formula	space group	system	theory	result
Mg2Zn3Te5	I-4m2	-	LDA	calculated largest E_g near the Fermi energy 1.369 eV; calculated E_LUMO − E_HOMO 1.369 eV
FeLuNO	P4/mmm	(110) slab, 9.2 Å slab	PBEsol	net magnetization 0.97 μB/atom